First-principles data

crystal  symmetry  case  theory  remark  result
tetragonal MoSi2 (molybdenum disilicide)  I4/mmm  boron-on-silicon substitution (B_Si)  r2SCAN meta-GGA  -  relaxation volume in a 225-site supercell -5.4 Å^3; shortest defect–Si distance 2.38 Å; off-center displacement of the B defect atom 0.14 Å; Bader net charge of the boron atom forming the defect -0.55 e
gaseous Ir(SiH3)(CO)⁻  -  anion of: carbonyl(silyl)iridium  ωB97M-V//ωB97X-D3(BJ)  -  spin multiplicity of the ground state 2
La-doped rutile TiO2 with 2 La replacing Ti and 1 O vacancy per 8 formula units  -  (110) film, biaxial strain ε = -2%, minimum-energy configuration among those sampled, P1  r2SCAN+rVV10  not checked against measurements; the rutile cell is probably only metastable; the rutile cell is partly reconstructed; for one orientation of the dopants  mean Ti–X distance (X = bonded atom) 1.889 Å; shortest Ti bond length 1.721 Å; effective coordination number (ECoN) of Ti 4.8; largest Ti displacement magnitude u_max from ideal positions 0.84 Å; mean La–X distance (X = bonded atom) 2.390 Å; shortest La bond length 2.299 Å
*NH2NH → *NHNH + *H on Ru(0001) predosed with oxygen to 11.8 atoms nm⁻²  -  cell cross-section 1.02 nm^2  harmonic transition-state theory on RPBE//rev-vdW-DF2  -  log10 of the forward rate constant in s⁻¹ at 200 °C -2.8; log10 of the forward rate constant in s⁻¹ at 300 °C 0.0; log10 of the forward rate constant in s⁻¹ at 400 °C 2.0; 300 °C reverse rate constant per site at unit coverages, log10(k/s⁻¹) 7.1
amorphous Ga-Zn oxide (Ga:Zn = 1:2)  -  Zn atom (bonded to 4 O; 2.72 Å from the defect) at interstitial H (charge +1; as a hydroxyl; nearest metals Ga at 2.4 Å, Zn at 2.4 Å, Zn at 2.4 Å, Zn at 2.7 Å and Zn at 2.9 Å)  r2SCAN meta-GGA  such values missed their lab check; a learned potential made the glass; includes a lasting rearrangement of the glass  ⁶⁷Zn NMR quadrupolar coupling parameter C_Q 30.8 MHz; asymmetry parameter η of the electric field gradient tensor 0.86
anatase-phase TiO2 in which hafnium replaces 1 of the titanium atoms in 8 formula units  -  (001) film at +2% biaxial strain, space group P2, the ideal anatase cell's axes a ≤ b  PBEsol on r2SCAN+rVV10 geometries  not checked against measurements  mean Born effective charge Z*aa of O -3.09 e; average Born effective charge of O along the b axis -3.09 e; mean Z*cc(O) -2.84 e
β-Si3N4(0001) with NH2 and NH coverages of 6.0 and 6.0 nm⁻²  -  band of the symmetric N-H stretch of weakly hydrogen-bonded NH2 bonded to Si (2 modes per cell) at the reacting site after the step N-H* + Hf(MeCp)2Me(OMe) → N-Hf(MeCp)2(OMe)* + CH4, supercell cross-section 1.5 nm²  rev-vdW-DF2  such values missed their lab check in r2SCAN+rVV10; the product may have lower forms  harmonic freq. (intensity-weighted avg.) 3382 cm-1
hydroxylated α-cristobalite SiO2(101) (single silanols, 4.9 OH/nm²)  -  Mo atom (in Cl4HMoO; bonded to O and 4 Cl, and to O of the surface) of the adsorbed product of the step O-H* + MoOCl4 → O-MoCl4(OH)*, surface coverage 0.61 nm⁻²  r2SCAN+rVV10  the product may have lower forms  molybdenum–oxygen bond length 1.81 Å; smallest bonded Mo–Cl distance 2.28 Å; maximum bond distance r_max(Mo–Cl) 2.46 Å; Mo–O bond length to the surface 1.87 Å; vertical distance above the highest heavy atom of the adsorbate-free surface 1.5 Å
wurtzite gallium nitride  P63mc  arsenic-on-nitrogen substitution (As_N), charge +1, spin 1/2, about C1 symmetry, nucleus: Ga with 3 N at 1.92 to 1.93 Å and 1 As at 2.29 Å, 2.29 Å from the atom with the most spin  PBEsol on HSE06 geometries  the isotropic part lacks core polarization  isotropic hf interaction constant a of ⁶⁹Ga -30.9 MHz; Ga-69 dipolar hyperfine constant A_dip (A∥ = A_iso + 2A_dip) -1.62 MHz
tetragonal ZrSiO4 (zirconium silicate)  I41/amd  nitrogen-on-oxygen substitution (N_O), charge 0, spin 1/2, about Cs symmetry, nucleus: Si with 3 O at 1.62 Å and 1 N at 1.71 Å, 1.71 Å from the atom with the most spin  DD-PBE0 on HSE06 geometries  the isotropic part lacks core polarization  A_iso(²⁹Si) 33.9 MHz; ²⁹Si anisotropic HFCC A_aniso (A∥ = A_iso + 2A_aniso) 1.05 MHz
model 3 of the SiO2/Si(001) interface  -  Si dangling bond (backed by three Si, a centre of the Pb family) near the interface, Si side, 0.9 Å from interface 1, Fermi level at the top of the Si valence band, w.r.t. H2 molecules  HSE06 hybrid DFT  one site in one model; not checked against measurements  E_form(q = +1) with respect to the H-passivated site 1.18 eV; E_form(q = 0) with respect to the H-passivated site 1.17 eV; E_form(q = -1) with respect to the H-passivated site 2.02 eV
a-Al2O3 functionalized with OH at 7.2 groups/nm²  -  surface O atom (bonded to H and Al, and to Si of the adsorbate; 0.5 Å below the adsorbate-free surface's top heavy atom) beside intact adsorbed SiI4, surface coverage 0.90 nm⁻²  HSE06 ΔSCF on r2SCAN+rVV10 geometries  its lab check passed, but had no case like this; one small patch, and a learned potential made the glass; the surface is metastable, as it has a lower form; at best metastable, as a reacted form is lower  binding energy Eb of the oxygen 1s level with respect to the vacuum level of the surface without adsorbates (calibrated to one measured line) 537.21 eV; O 1s BE shift from the substrate signal 1.22 eV